DFT results

| Crystal | Symmetry | Case | Functional | Remark | Result |
|---|---|---|---|---|---|
| amorphous In-Ga-Zn-O (In:Ga:Zn = 3:1:1) | - | O atom (bonded to 2 Ga and 1 Zn; 2.88 Å from the defect) at an O vacancy with one H 2.2 Å away (charge -1; as H on metal; the missing O was bonded to 4 In; the metals nearest to the vacant site are In at 1.8 Å, In at 2.0 Å, In at 2.4 Å, In at 2.6 Å and In at 3.7 Å) | LAK on r2SCAN geometries | such values missed their lab check; a learned potential made the glass; it may ionize in a larger cell; metals trap two of the electrons, and in HSE06 such forms are almost never as stable as charge +1 | nuclear quadrupole coupling constant C_Q of ¹⁷O 3.91 MHz |
| bare GaAs(110) | - | F atom (bonded to 2 Ga of the surface) of reacted ClF3 (split into Cl (on As), F (on As) and 2 × F (on Ga)), coverage 0.74 per nm² | r2SCAN+rVV10 | other products may be lower | d_min(F_ads–Ga_surf) 1.94 Å; longest F–Ga(surf) bond length 2.01 Å; Δz above the uppermost heavy atom of the adsorbate-free surface -1.1 Å |
| bulk SnO2 | P42/mnm | etch reaction SnO2(s) + 4 CF3COOH(g) → Sn(CF3COO)4(g) + 2 H2O(g) | HSE06-D3(BJ)//r2SCAN+rVV10 | only r2SCAN+rVV10 has a lab check's verdict | overall reaction energy per atom removed 0.94 eV |
| aqueous conversion of [V(C2H6O7P2)(H2O)4]⁺ (octahedral, triplet, ligand bound by 2 phosphoryl O, protonated at alcohol O and phosphoryl O ×2) to [V(C2H6O7P2)(H2O)5]⁺ (octahedral, triplet, ligand bound by 1 phosphoryl O, protonated at alcohol O and phosphoryl O ×2) | - | balanced by liquid water; ligand, in any protonation state: 1-hydroxyethane-1,1-diphosphonate | ωB97M-V/SMD//B3LYP-D4 with no outer waters | not checked against measurements | ΔG° at 25 °C 24.7 kJ/mol |
| Si(100)-(2×1), with one Cl on each dimer atom | - | etch step (*Ge)(*Si)SiCl2 + Cl2(g) → (*Ge)SiCl3 + *SiCl (Cl2 breaking the Si-Si back bond; once the site has reacted with 1 Cl2; Ge in place of one of the site's Si neighbours), 1.18 nm² cell | r2SCAN+rVV10 | includes the strain of a crowded layer; its k-points omit Γ, so the gap may be too wide | pre-reaction highest occupied energy level of the slab with respect to vacuum -6.11 eV; E_LUMO (slab, before reaction, vs. vacuum) -4.62 eV; slab HOMO energy vs. vacuum after reaction, with any gas-phase product removed -6.19 eV; lowest unoccupied eigenvalue of the reacted slab, referenced to the vacuum level, with no gas-phase products present -4.55 eV |
| I-covered TiN(100) at a coverage of 5.6 I atoms/nm², starting from the clean surface | - | reaction HI(g) → I(surface) + 1/2 H2(g), surface area of 0.71 nm² per cell | r2SCAN+rVV10 | not checked against measurements | average reaction energy from zero to this coverage -1.78 eV |
| amorphous In-Ga oxide (In:Ga = 1:1) | - | O atom (bonded to 3 In; 3.76 Å from the defect) at interstitial H (charge -1; as a hydroxyl; nearest metals Ga at 2.3 Å, Ga at 2.6 Å, In at 2.6 Å, Ga at 2.6 Å and In at 2.7 Å) | r2SCAN meta-GGA | not checked against measurements; a learned potential made the glass; metals trap two of the electrons, and in HSE06 such forms are almost never as stable as charge +1; includes a lasting rearrangement of the glass; without the cell's charged background, about 0.2 eV higher per unit of positive charge; with the core hole its sign may differ | O 1s binding energy shift in the initial-state approximation, relative to the O mean in the pristine film -0.69 eV; defect-induced initial-state shift in the O 1s binding energy of the same atom -0.40 eV |
| cubic Y2O3 | - | Ni(Y), Y site in a shell of 6 O, mean radius 2.28 Å, charge states -1 and -2 with net moments of 2 μB and 1 μB respectively, the -1 state being metastable | DD-r2SCAN | one vibration describes it poorly; a real capture probably passes through an excited state; such barriers missed their lab check, and real ones can be far lower | classical e⁻ capture barrier (CCD curve crossing, q_initial = -1) 0.10 eV |